Computed values

gas-phase abstraction pathway from TaBr5 + SiH3 to TaBr4 + SiH3Br by collision theory for hard spheres 5 Å across (remark: not checked against measurements; no saddle was found, and the real rate may be far lower) -> log10 k_∞ at 100 °C (upper limit, k_∞ in cm³ molecule⁻¹ s⁻¹) -9.4, log10 k_∞ at 200 °C (upper limit, k_∞ in cm³ molecule⁻¹ s⁻¹) -9.3, log10 k_∞ at 300 °C (upper limit, k_∞ in cm³ molecule⁻¹ s⁻¹) -9.3, log10 k_∞ at 400 °C (upper limit, k_∞ in cm³ molecule⁻¹ s⁻¹) -9.3
Mo(110), with half a layer of O in threefold hollows (2×1), surface Mo atom (bonded to 2 O and 10 Mo, and to Cl of the adsorbate; 1.1 Å below the adsorbate-free surface's top heavy atom) beside reacted HCl (split into Cl (on Mo) and H (on Mo)), coverage 0.89 per nm² by RPBE ΔSCF on r2SCAN+rVV10 geometries (remark: other products may be lower) -> BE(Mo 3d5/2) relative to the Fermi edge with single-line experimental calibration 228.30 eV, XPS chemical shift of Mo 3d5/2 from the substrate component 0.40 eV